When HfTi3Mo2C4N2 (C2) is calculated with r2SCAN+SOC, the mean density of states in a window of roughly ±0.4 eV centred on EF is 0.347 states/eV per atom. We ran DFT-HSE06 on the (11-20) surface of Y2SiSe (R-3m) (12.1 Å film) and found that its calculated band gap Eg is 0.00 eV. We ran DFT (LDA) on SiSnBi (Cm) (remark: doubtful) and found that its mean density of states in a window of roughly ±0.4 eV centred on EF is 0.476 states/eV per atom. We ran MS-B86bl on Y3AgPd2Si2Ge (Amm2) (remark: doubtful: it includes the strain energy of another functional's geometry) and found that its ΔHf is -0.87 eV per atom. When Ge substituting for Co in a sheet of CoAlCl6 (1 in 4) is calculated with DFT-r2SCAN (remark: doubtful: the cells may be in different spin or electronic states, so their differences needn't come from the stated change), the substitution energy E_sub is 0.59 eV. We ran DFT (LDA) on the (10-10) surface plane of silver gold selenide (Ag3AuSe2) (R32) (8.4-Å-thick slab) and found that its electron affinity (EA) is 5.21 eV. When RbCdSbBr5Cl (P1) is calculated with DFT-r2SCAN, the electron effective mass is 1.14 m0. When substitutional Se on the S site (site 1 of 3) in Ge2Sb4S3Te5 (Cm) (on 1 of 9 sublattice sites) is calculated with DFT-r2SCAN (remark: doubtful: it includes the strain energy of another functional's geometry), the substitution energy E_sub is 0.00 eV. When Ir4Pt2Al3Co3 (I4/mmm) is calculated with DFT-r2SCAN (remark: doubtful: it relaxed to a cell whose proportions differ from the given one's by over 8%), the mean density of states in a window of roughly ±0.4 eV centred on EF is 0.689 states/eV per atom, the spin polarization near the Fermi level is -32.93 %, the polycrystalline shear modulus in the Voigt-Reuss-Hill approximation is 69.61 GPa, the Young's modulus (Voigt–Reuss–Hill average) is 190.0 GPa, the highest zone-center phonon frequency of the computed cell is 337.9 cm-1 and the maximum local spin moment is 2.147 μB. We ran DFT-PBEsol on a film with its surfaces parallel to the (100) planes of intermetallic NbNi8 (~11 Å thick ({110} of the parent cubic lattice), outermost Ni replaced by Pd) and found that its mean density of states in a window of roughly ±0.2 eV centred on EF is 1.240 states/eV per atom, its spin polarization near the Fermi level is -34.68 % and its maximum local spin moment is 0.297 μB. We ran MEAM (force field) on intermetallic VPd3(111) (Pm-3m) (6.6-Å-thick slab) and found that its γ_surf is 1.84 J/m^2. We ran BLYP on intermetallic La8Ir3(0001) (R-3) (8.1-Å-thick slab) (remark: doubtful) and found that its work function Φ is 1.07 eV.